HSE06 gives a Gd dopant on a Hf site (GdHf) in monoclinic HfO2 (No. 14) (remark: 4f levels left out) a (+/-) defect level above the top of the valence band of 0.75 eV and a (+/-) defect level below the bottom of the conduction band of 4.97 eV.